DFT results

Crystal & Case & Functional & Remark & Energy relative to AbBcA BaAcB stacking [meV per unit cell] & Interlayer spacing d (between the facing atomic planes) [Å] & Electrostatic potential of the top vacuum region relative to the bottom one [mV] \\
\hline
a bilayer of α-In2Se3-type Al2Te3 (fourfold side down) midway between AbBcA BaAcB and AbBcA CbBaC stacking & sites lettered from the bottom, anions in capitals & r²SCAN+rVV10 & not checked against measurements; rough, as the gap is nearly or fully closed & 18.49 & 3.704 & -2522.2 \\